First-principles data

| compound | system | theory | remark | stable charge with the Fermi level at the VBM of GaN [e] | stable charge with the Fermi level at the CBM of GaN [e] |
|---|---|---|---|---|---|
| V_N–2H complex near the interface of Si3N4 on the polar GaN faces | 5.1 Å into the amorphous Si3N4 from interface 1, the Ga face, (0001), of GaN against Si3N4 | r²SCAN | one site in one model; shallow levels aren't counted; the passivant doesn't stay bonded at the defect; includes a wider rearrangement of the stack | 3 | 1 |
| an O vacancy with added H near the interface of SiO2 on the polar faces of GaN | 1.2 Å into the amorphous SiO2 from interface 1, the Ga face, (0001), of GaN against SiO2 | HSE | one site in one model; shallow levels aren't counted; the passivant doesn't stay bonded at the defect; includes a wider rearrangement of the stack | 3 | -1 |